Simulation summary

Compound & System & Method & Mean NN distance [Å] & Height difference Δz between the highest and lowest atoms [Å] & Substituent–host NN distance in the slab [Å] \\
\hline
lanthanum ruthenium gallium carbide La2Ru2Ga2C & (100) film, ca. 13 Å thick, in the ordered crystal's own setting, outermost Ga sites occupied by Si & DFT (PBEsol) & 2.276 & 11.39 & 2.357 \\
Ca2MgRh3 intermetallic & (10-10) film, ca. 10 Å thick, in the ordered crystal's own setting, outermost Ca sites occupied by Ba & DFT (PBEsol) & 2.732 & 8.857 & 3.060 \\